Simulation summary

1. C3H5N3O5Sr (Ima2): r2SCAN+rVV10 Bader volume averaged over Sr sites 16.8 Å^3, Bader volume averaged over C sites 3.8 Å^3, Bader volume averaged over O sites 15.5 Å^3, Bader volume averaged over N sites 12.8 Å^3, Bader volume averaged over H sites 1.8 Å^3
2. Li2TcI6 (R-3): r2SCAN+rVV10 Bader volume averaged over Li sites 4.0 Å^3, Bader volume averaged over Tc sites 16.0 Å^3, Bader volume averaged over I sites 44.3 Å^3
3. KAuPSeS2 (C2/m): r2SCAN+rVV10 Bader volume averaged over K sites 21.1 Å^3, Bader volume averaged over Au sites 26.7 Å^3, Bader volume averaged over P sites 12.5 Å^3, Bader volume averaged over Se sites 34.0 Å^3, Bader volume averaged over S sites 26.6 Å^3
4. MgHfNiPt (F-43m): r2SCAN Bader volume averaged over Mg sites 5.2 Å^3, Bader volume averaged over Hf sites 13.3 Å^3, Bader volume averaged over Ni sites 17.7 Å^3, Bader volume averaged over Pt sites 27.4 Å^3